Simulation summary

Compound & Symmetry & Case & Functional & Remark & Result \\
\hline
Pd2P & Fm-3m & Zn substituting for Pd, 1 in 16 & HISS & - & density of electronic states g(E) within roughly 0.4 eV on either side of the Fermi level 0.408 states/eV per atom \\
Sr$_{3}$PtGa$_{3}$Ge$_{2}$ & P-62m, hexagonal & - & DFT-PBEsol & - & cell length a 7.171 Å; lattice constant c 4.469 Å; ρ$_{calc}$ 6.777 g/cm³; average distance from each atom to its closest neighbor 2.870 Å; shortest interatomic distance 2.761 Å \\
orthorhombic lanthanum indate & - & substitutional Ca impurity at the La site ($\mathrm{Ca_{La}}$), 1/8 substitution & DFT-HSE06 & - & calculated largest spacing between adjacent energy levels near the Fermi level 4.134 eV; calculated HOMO-LUMO gap 0.000 eV \\
Co$_{3}$Pt$_{2}$NiSi$_{3}$ & P3m1, trigonal & substitutional Bi impurity at the Si site ($\mathrm{Bi_{Si}}$) (next to 7 Co and 1 Pt), 1/12 substitution & DFT-PBEsol & - & density of electronic states g(E) within roughly 0.4 eV on either side of the Fermi level 0.741 states/eV per atom \\
MnFe$_{2}$Ni$_{3}$ & C2/m, monoclinic & (100) surface plane, 14.9 Å thick film & DFT-PBEsol & doubtful & net spin moment 1.0 μ_B/atom \\
MgIn$_{2}$Ga$_{2}$ & P4/mbm, tetragonal & (100) surface plane, 7.2 Å thick film & DFT-r2SCAN & - & average distance from each atom to its closest neighbor 2.802 Å; film thickness (nucleus to nucleus) 5.919 Å; shortest interatomic distance 2.673 Å \\
ScW & P4/nmm & - & DFT-HSE06 & doubtful: it includes the strain energy of another functional's geometry & formation energy per atom 0.1 eV per atom \\
LiNbIrAl & F-43m, cubic & (110) surface plane, 10.8 Å thick film & DFT-PBEsol & - & surface energy per unit area 2.4 J m-2 \\